wurtzite GaN with Sr on 25% of the cation sites and Ti on 25% of the cation sites, stress-free, one quasi-random Ga24Sr12Ti12N48 cell / DFT (LDA) (remark: not checked against measurements) / √(C_33^D/ρ): 6.32 km s⁻¹
wurtzite-type Zn0.67Mg0.33O containing Sc at 12.5% of cation sites and charge-balancing cation vacancies at 6.25% of cation sites, fully relaxed Zn23Mg16Sc6O48 supercell, one special quasi-random structure / DFT (r2SCAN) (remark: not checked against measurements) / √(C_33^D/ρ): 5.80 km s⁻¹
wurtzite Zn0.67Mg0.33O with Be on 4.17% of the cation sites, stress-free, one quasi-random Zn30Mg16Be2O48 cell / DFT (PBEsol) (remark: not checked against measurements) / √(C_33^D/ρ): 6.82 km s⁻¹
wurtzite GaN with Li on 4.17% of the cation sites and Ta on 4.17% of the cation sites, stress-free, one quasi-random Ga44Li2Ta2N48 cell / r2SCAN+rVV10 (remark: not checked against measurements) / √(C_33^D/ρ): 7.67 km s⁻¹
wurtzite-type AlN with strontium substituted on 25% and tin on 25% of the cation sites, fully relaxed Al24Sr12Sn12N48 supercell, one special quasi-random structure / DFT (r2SCAN) (remark: the gap is narrow, which makes responses unsure) / √(C_33^D/ρ): 6.80 km s⁻¹
Ca-doped wurtzite GaN with 18.8% cation substitution and compensating N vacancies on 6.25% of N sites, fully relaxed Ga39Ca9N45 supercell, one special quasi-random structure / r2SCAN+rVV10 (remark: not checked against measurements) / √(C_33^D/ρ): 6.92 km s⁻¹